Calculated properties

InP (indium phosphide), point defect Ge$_{In}$, charge +1, no free-carrier scattering
functional: HSE06 (partly with r²SCAN force constants) + T-matrix and Boltzmann transport
remark: the same calculation in r2SCAN missed its lab check on dopants that give free carriers; the defect's scattering is probably a little low
defect density threshold for 10% suppression of κ$_{ph}$ at T = 300 K: 1e+19 cm⁻³
defect density threshold for 50% suppression of κ$_{ph}$ at T = 300 K: 1.5e+20 cm⁻³

4H-silicon carbide, point defect Pb$_{C}$, 4H polytype, hexagonal (h) C site, neutral, averaged over directions
functional: PBEsol (partly with r²SCAN force constants) + T-matrix and Boltzmann transport
remark: the same calculation in r2SCAN missed its lab check; from a small supercell, whose images affect the defect strongly
defect density threshold for 10% suppression of κ$_{ph}$ at T = 300 K: 1.5e+18 cm⁻³
defect density threshold for 50% suppression of κ$_{ph}$ at T = 300 K: 2.7e+19 cm⁻³